DFT results

Formula, Space group, System, Method, Result
CaIn2GeO6, R-3, R-3 order with 20% unlike pairs, DFT (PBEsol), volume 12 Å³ per atom
intermetallic Yb2AgAuIn4, Amm2, uniaxial [010] strain of +1.5%, DFT (PBEsol), computed band gap 0.0 eV